Calculated properties

TiGa3 [Pm-3m], neutral Ti vacancy, 32-atom host supercell by rVV10 -> density of states within about 0.4 eV of the Fermi level 0.458 states/eV per atom
ordered Zr0.5Ti0.5Si [Pmc2_1], Al-on-Si substitution (next to 2 Si, 3 Ti and 4 Zr), 1 out of 16 by DFT (PBE) -> density of states within about 0.4 eV of the Fermi level 0.379 states/eV per atom
TaOs2Al [Fm-3m] by DFT (PBEsol) -> density of states within about 0.4 eV of the Fermi level 0.070 states/eV per atom
NbSnS2 [P6_3/mmc] by MS2 (remark: doubtful) -> density of states within about 0.4 eV of the Fermi level 0.348 states/eV per atom
In3AsSb2 [P3m1], Pb-on-In substitution (next to 3 As and 1 Sb), 8.33% Pb substitution by DFT (PBEsol) -> density of states within about 0.4 eV of the Fermi level 0.126 states/eV per atom
ordered W0.25Mo0.75Co [P-6m2], Pt-on-Co substitution (next to 6 Co, 3 Mo and 3 W), 25% Pt substitution by DFT (PBE) (remark: doubtful) -> density of states within about 0.4 eV of the Fermi level 1.140 states/eV per atom, net spin moment of the cell 0.000 μB, largest spin moment on one atom 0.000 μB, spin polarisation near the Fermi level -10.43 %
Ca6BiSiN2 [Fm-3m], neutral Ca vacancy, 40-atom host supercell by r2SCAN meta-GGA -> density of states within about 0.4 eV of the Fermi level 0.588 states/eV per atom
A15 V3Co by DFT (PBE) -> density of states within about 0.4 eV of the Fermi level 0.982 states/eV per atom
niobium digermanide (NbGe2) [P3_212], neutral Ge on the Nb site, 27-atom host supercell by DFT (PBE) (remark: doubtful: the average over energy may be far from the value at the Fermi level itself, and can even change the other way) -> density of states within about 0.4 eV of the Fermi level 0.376 states/eV per atom
In4ScAlAs2N4 [P3m1] by r2SCAN meta-GGA -> density of states within about 0.4 eV of the Fermi level 0.164 states/eV per atom, energy of mixing from In4ScAlN6 and In4ScAlAs6 in the P3m1 structure 252.6 meV/atom
CoNi3Si8 [C2/m], Zn-on-Ni substitution (site 2 of 2), 1 out of 9 by rSCAN -> density of states within about 0.4 eV of the Fermi level 0.231 states/eV per atom
TiCu [Amm2] by DFT (PBEsol) -> density of states within about 0.4 eV of the Fermi level 1.022 states/eV per atom
Si4Ge3Sn [P3m1] by DFT (PBEsol) -> density of states within about 0.4 eV of the Fermi level 0.106 states/eV per atom
VTeSe, Ta substituting for V in a sheet, 14.3% Ta by DFT-LDA -> density of states within about 0.4 eV of the Fermi level 0.733 states/eV per atom, spin polarisation near the Fermi level -7.64 %, net spin moment of the cell 4.741 μB, largest spin moment on one atom 0.653 μB
Au3Ag3In2 [P2], neutral In vacancy, 32-atom cell by DFT (PBEsol) (remark: doubtful) -> density of states within about 0.4 eV of the Fermi level 0.268 states/eV per atom
Si2CGe [Pmc2_1], P-on-Ge substitution, 12.5% P substitution by DFT (PBE) -> density of states within about 0.4 eV of the Fermi level 0.137 states/eV per atom